| Crystal | System | Method | Remark | Result |
|---|---|---|---|---|
| germanium | point defect Ta_Ge, μ_i = μ_i(pure element) for every species | rev-vdW-DF2 with HSE06 band edges | an unsure finite-size correction; not checked against measurements | thermodynamically stable charge state at E_F = E_VBM + E_g/2 0.00 e |
| Fe on Mo's site beside a vacancy of Se in free-standing monolayer 2H-MoSe2 | - | dielectric-dependent range-separated hybrid r2SCAN | - | equilibrium charge state at midgap 0.00 e; maximum stable charge state 1 e; lower limit of the stable charge-state range -2 e |
| a vacancy of B beside O on N's site in free-standing monolayer h-BN | - | dielectric-dependent range-separated hybrid r2SCAN | - | equilibrium charge state at midgap 0.00 e; maximum stable charge state 0.00 e; lower limit of the stable charge-state range -2 e |
| single platinum atom adsorbed on a suspended GaS monolayer | - | r2SCAN+rVV10 | - | equilibrium charge state at midgap 0.00 e |
| isolated Cl adatom on a freestanding 2H-phase MoS2 monolayer biaxially stretched by 4% | - | r2SCAN+rVV10 | - | equilibrium charge state at midgap 0.00 e |
| F substituting for S beside an empty S site in the other S sublayer of an unsupported 2H-WS2 monolayer | - | HSE06 | - | equilibrium charge state at midgap 0.00 e; maximum stable charge state 1 e; lower limit of the stable charge-state range -1 e |
| gallium ad-atom on a single freestanding sheet of 2H-phase WSe2 | - | HSE06 | - | equilibrium charge state at midgap 1 e; maximum stable charge state 1 e; lower limit of the stable charge-state range 0.00 e |
| In substituting for Se in free-standing monolayer 1T-PtSe2 | - | dielectric-dependent range-separated hybrid r2SCAN | - | equilibrium charge state at midgap 0.00 e; maximum stable charge state 1 e; lower limit of the stable charge-state range -1 e |
| an adatom of Sb on free-standing monolayer GaSe | - | dielectric-dependent range-separated hybrid r2SCAN | - | equilibrium charge state at midgap 0.00 e; maximum stable charge state 1 e; lower limit of the stable charge-state range -1 e |
| Zn on In's site beside a vacancy of Se in free-standing monolayer InSe | - | rev-vdW-DF2 | - | equilibrium charge state at midgap 0.00 e |
| Si adatom defect on a suspended 1T-SnS2 monolayer | - | rev-vdW-DF2 | a further charge may be stable | equilibrium charge state at midgap 1 e |
| single chlorine atom adsorbed on a suspended BiOCl monolayer | - | dielectric-dependent range-separated hybrid r2SCAN | a charge is only barely stable | equilibrium charge state at midgap -1 e; maximum stable charge state 1 e; lower limit of the stable charge-state range -2 e |
| tetragonal perovskite lead titanate | point defect Ru_Pb, μ_i = μ_i(pure element) for every species | HSE06 | a hybrid suits this metal reservoir poorly; not checked against measurements | thermodynamically stable charge state at E_F = E_VBM + E_g/2 1 e |